DFT results

formula & space group & case & method & result & experimental value \\
\hline
VCu & P2₁/m & - & r2SCAN meta-GGA & volume 12.6 Å³/atom & - \\
phenakite-type dilithium tetrafluoroberyllate & - & - & r2SCAN+rVV10 & energy of formation -3.35 eV/atom & formation enthalpy -2274 kJ/mol (298 K) \\
NiMo6S8 & P-1 & - & r2SCAN meta-GGA & largest atomic moment 1.09 μB; magnetisation 0.00 T; size of the spin polarisation at Fermi level 0.00 %; lead of parallel spins over the best other order -6 meV per magnetic atom & - \\
Cd₃Cr₉TeS₁₅ & Pm & - & HSE06 hybrid DFT & theoretical band gap 1.26 eV & - \\
MnCo₂CuInSi & Cm & - & r2SCAN meta-GGA & density 7.89 g/cm³; energy above competing phases 204 meV/atom; cohesive energy 4.08 eV/atom; states at Fermi level 0.47 per eV per atom & - \\
CuInXeBr₄ & P3̄ & - & r2SCAN+rVV10 & energy of formation -0.68 eV/atom & - \\
LaTiRuO₆ & P312 & - & r2SCAN+U & volume 13.3 Å³/atom & - \\
YCoMnO5 & P4/mmm & - & r2SCAN+U & largest atomic moment 2.91 μB; magnetisation 0.34 T; size of the spin polarisation at Fermi level 100 %; lead of parallel spins over the best other order -153 meV per magnetic atom & - \\
AlRhO₃ & Pc & no spin & r2SCAN meta-GGA & energy of formation -2.03 eV/atom & - \\
calcite-type vanadium(III) borate & R3̄c & - & r2SCANh & band gap by r2SCANh 1.90 eV; excess of the least direct gap over the band gap by r2SCANh 0.07 eV & - \\
Zn₂O & Cmc2₁ & - & r2SCAN meta-GGA & volume 13.1 Å³/atom & - \\
Os₃TaO₈ & Immm & - & r2SCAN meta-GGA & net moment 0.00 μB/atom & - \\